Calculated properties

Ru at the Σ7 (321)[-111] symmetric tilt grain boundary in fcc Cu (substituting for Cu, 1.05 solute atoms per nm²) was studied in PBEsol + Landauer transport (remark: the same calculation in r2SCAN missed its lab check on pure metals' clean boundaries; what a magnetic solute adds depends strongly on the functional; the functionals differ on the solute's moment; may not be converged; its magnetic state is unsure), where its change in specific resistance relative to the clean grain boundary equals 0.172 fΩ m², its RA product equals 0.327 fΩ m², its mean electron reflectance equals 27.2 % and its area-normalized Landauer conductance equals 0.8333 ×10¹⁵ S/m².
Within LAK on r2SCAN geometries, O-doped AlN (P63mc, 1.39% of N sites substituted, 6.7×10²⁰ cm⁻³) (periodic dopants in charge state q = 0, undoped lattice parameters from r2SCAN, w/o SOC) (remark: not checked against measurements; one dopant per cell can't show mixed charge states) is found to have a number of conduction-band electrons per donor of 1.
A Cd substitutional on In in zinc blende indium arsenide [F4̄3m, no. 216] (-1 charge state, 1 × 10²⁰ defects per cm³, excluding phonon scattering by free carriers) was studied in r2SCAN + T-matrix and Boltzmann transport (remark: this method missed its lab check on dopants that give free carriers; the defect's scattering is probably a little low; the host's gap nearly or wholly closes in this functional), where its average inverse relaxation time for phonon-defect scattering at 0.5 THz (force-constant change ΔK only) equals 0.018 ns⁻¹, its average inverse relaxation time for phonon-defect scattering at 1 THz (force-constant change ΔK only) equals 0.86 ns⁻¹, its average inverse relaxation time for phonon-defect scattering at 1.5 THz (force-constant change ΔK only) equals 26 ns⁻¹ and its average inverse relaxation time for phonon-defect scattering at 2 THz (force-constant change ΔK only) equals 19 ns⁻¹.
Within r2SCAN+rVV10 on r2SCAN geometries, an interstitial Sn atom in amorphous SiOC with 9% C and no H (charge state +1, E_F at midgap, averaged over the lowest-energy site of each cell) (remark: not checked against measurements; the glass is a bond-switching model; the glass settled further in some cells) is found to have a heat of solution relative to bulk Sn of 2.08 eV and a solution energy referenced to the isolated Sn atom of -1.31 eV.
Within r2SCAN+rVV10, a polar Pca2_1 Hf₀.₅Zr₀.₅O₂(001) slab between the (110) faces of two molybdenum electrodes shorted together (8 cation planes thick, ordered alloy, bcc Mo strained to fit the film, single domain, polarization counted from cubic fluorite, with In in place of all the outermost cations and 1/2 O removed for each outermost cation at its top interface, polarized toward the top interface, planes counted from the interface that the polarization points away from) (remark: not checked against measurements; an interface reacted) is found to have a cation ⟨q_Bader⟩ in cation layer 1 of 2.46 e, a cation ⟨q_Bader⟩ in cation layer 2 of 2.67 e, a cation ⟨q_Bader⟩ in cation layer 3 of 2.67 e, a cation ⟨q_Bader⟩ in cation layer 4 of 2.67 e, a cation ⟨q_Bader⟩ in cation layer 5 of 2.67 e and a cation ⟨q_Bader⟩ in cation layer 6 of 2.67 e.
The band of the C-C stretch of CH bonded to two C and Hf (mixed with the bend of CH bonded to two C and Hf; C-C stretch of CH3 bonded to C; the highest in wavenumber of 3 such; one mode per cell) at the reacting site after the step N-H* + Hf(MeCp)2Me(OMe) → N-Hf(MeCp)2(OMe)* + CH4 on β-Si3N4(0001) with 6.0 NH2 and 6.0 NH per nm² (1.5 nm² cell) was studied in r2SCAN+rVV10 (remark: the product may have lower forms), where its mean bond distance of the stretching bonds equals 1.414 Å, its bond-parallel Cartesian force constant k_∥ between the two bonded atoms equals 28.9 eV/Å² and its weight of the assigned motion in the band equals 45 %.
A Zn substitutional on Ga paired with an Al substitutional on Ga in wurtzite gallium nitride [P6₃mc, no. 186] (charge 0, spin 1/2, about C1 symmetry, nucleus: Al with 4 N at 1.86 to 1.91 Å, part of the defect, 3.83 Å from the atom with the most spin) was studied in DD-PBE0 on HSE06 geometries (remark: the isotropic part lacks core polarization), where its a_iso(²⁷Al) equals -2.51 MHz and its ²⁷Al dipolar hyperfine coupling b (A_∥ = a_iso + 2b) equals 0.22 MHz.
An O atom (bonded to 1 Ga and 2 Zn at 1.80 to 1.91 Å) in a-Ga-Zn-O (cation ratio Ga:Zn = 1:5) (non-defective cell, melt-quench realization 3) was studied in HSE06 on r2SCAN geometries (remark: such values missed their lab check; a learned potential made the glass; the sign means little, as η is near 1), where its nuclear quadrupole coupling constant C_Q of ¹⁷O equals -4.65 MHz.